Calculated properties

Calculations on cubic AlB3P4 in P-43m with PBEsol yield a formation energy of -0.21 eV per atom.
Calculations on a C dopant on a N site (site 4 of 4) in trigonal Ge3N4 in P31c (1 out of 16) with PBE yield a net spin moment of the cell of 1 μB and a largest spin moment on one atom of 0.641 μB.